SiO<sub>2</sub>/Si(110), Si atom (bonded to 2 O at 1.64 to 1.67 Å and 2 Si at 2.33 to 2.38 Å; 2.4 Å from the defect's centre; 0.8 Å into the Si from the interface) at a Si vacancy (charge -1; spin moment 1 μB; 1.0 Å into the Si from the interface) in a stack; PBEsol ΔSCF on HSE06 geometries (remark: atoms' shifts narrowly missed their lab check; one small model of the interface; the mean of any spin-split line; the frozen core made Si's shifts 12% too large in test molecules); Si 2p BE shift (zero at the mean line inside defect-free Si) 1.24 eV